Simulation summary

Formula, Space group, Case, Theory, Remark, Result
trigonal SnCaTeO6, #149, "(11-20) face, film thickness 7.9 Å", r2SCAN+D3(BJ)-ATM, -, CBM depth below vacuum 5.12 eV
tetragonal HgRb2O2, #139, -, HSE06, -, computed widest band gap in the vicinity of the Fermi level 3.599 eV; computed gap between the highest occupied and lowest unoccupied levels 3.599 eV
hexagonal SnAl5CaBa4, #187, "neutral Al vacancy (V_Al) (3-fold site), 33 atoms per supercell, pure elements as reference", r2SCAN+SOC, doubtful: it includes the strain energy of another functional's geometry, E_f 1.11 eV
tetragonal SnIn4Zn3Ba2, #115, "neutral Zn antisite on the In site (Zn_In) (site 2 of 3), periodic cell with 30 atoms", r²SCAN, -, average displacement of first-nearest-neighbor atoms away from the defect site -0.118 angstrom; largest displacement magnitude among host-lattice atoms 0.118 angstrom
orthorhombic Ga2Pd3Mg3, #63, -, r²SCAN, -, DOS within ~0.4 eV of EF 0.331 states/eV per atom
monoclinic Sb2AsS2, #12, "substitutional Ga on the Sb site (Ga_Sb) (3-fold site), sublattice concentration 1/12", HISS+SOC, -, computed widest band gap in the vicinity of the Fermi level 1.117 eV; computed gap between the highest occupied and lowest unoccupied levels 1.117 eV
IrFe4, -, "(110) slab, slab thickness ca. 9 Å, Miller indices {310} in the underlying cubic lattice, Ru substitution at the outermost Fe positions", r²SCAN, -, DOS within ~0.2 eV of EF 0.693 states/eV per atom; DOS spin polarization near EF -0.25 %; max. atomic spin moment ms 3.240 μ_B
CrPtNi3, C2/m, "(010) surface, 5.4 Å film", PBEsol, -, WF 4.97 eV